## peroxide O-O bond arising from self-trapping of holes (net charge +2) in InGaZnO<sub>4</sub> glass cooled at 3 K ps⁻¹, on atoms up to a few Å from an O site at the VB top, whose original bonds to Zn measured 1.89, 1.94, 1.99 and 2.10 Å
HISS results
remark: a learned potential made the glass; not checked against measurements, and a related check on crystals missed; a single hole may be bound too weakly; one site in one model; a lower form of another sort isn't counted
effective correlation energy U_eff: -1.72 eV

## interstitial O in amorphous In-Ga-Zn-O with an In:Ga:Zn atomic ratio of 10:1:1, at a site where it relaxes in charge state 0 to a peroxide ion, with O–In bonds of 2.18 and 2.26 Å on one O and 2.16 and 2.22 Å on the other
DD-PBE0 results
remark: a learned potential made the glass; not checked against measurements, and a related check on crystals missed; a single hole may be bound too weakly; one site in one model
effective correlation energy U_eff: -0.64 eV